At the HSE level, a chlorine–hydrogen defect pair (Cl(O)–Hᵢ) in monoclinic zirconia (charge +1, spin 1/2, on the O site with 3 Zr at a mean 2.09 Å, about C1 symmetry, nucleus: Zr with 6 O at 2.11 to 2.27 Å and 1 Cl at 2.44 Å, with the most spin) (remark: not checked against measurements; this charge is never the stable one) shows a ⁹¹Zr quadrupole coupling constant C_Q of -38.6 MHz and an EFG asymmetry parameter η of 0.42.
At the CCSD(T)//ωB97X-D3(BJ) level, dissociative electron ionisation of an isolated ReOF₄ molecule into ReF₄⁺, atomic oxygen and 2 outgoing electrons (remark: not checked against measurements; some of this molecule's thresholds have a large triples correction) shows a thermochemical reaction threshold ΔE(0 K) of 16.19 eV.
At the r²SCAN ΔSCF on r²SCAN+rVV10 geometries level, a C atom (in C4H13N2OTi; bonded to 3 H and N; one of 4 alike) of the adsorbed product of the step O-Ti(NMe2)3* + H2O → O-Ti(NMe2)2(OH)* + HNMe2 (earlier: Ti(NMe2)4 binds at O-H and loses NMe2 as HNMe2) on amorphous InGaZnO₄ with 6.9 OH groups/nm² (coverage 0.86 × 10¹⁴ cm⁻²) (remark: not checked against measurements; one small patch, and a learned potential made the glass; the surface is metastable, as it has a lower form; the product may have lower forms) shows a C 1s binding energy shift with respect to C bonded to 3 H and N in gaseous tetrakis(dimethylamido)titanium, average of 8 such atoms of -0.34 eV, an initial-state part of the C 1s shift (relative to C bonded to 3 H and N in gaseous Ti(NMe2)4, a mean over 8 such atoms) of 0.37 eV and a final-state (screening) part of the C 1s shift (relative to C bonded to 3 H and N in gaseous Ti(NMe2)4, a mean over 8 such atoms) of -0.71 eV.
At the r²SCAN+rVV10 level, a single Ti adatom on Mo(110) under 1.5% of biaxial compression shows a d_min(adatom–Mo) at the saddle point of the lowest-energy hopping path of 2.47 Å, an elevation above the unadsorbed surface's outermost atom at the activated state of the easiest hop of 2.00 Å, a net Bader charge at the saddle point of the lowest-energy hopping path of 0.78 e and a magnitude of the adatom's Hirshfeld spin moment at the transition state of the lowest-barrier hop of 1.20 Bohr magnetons.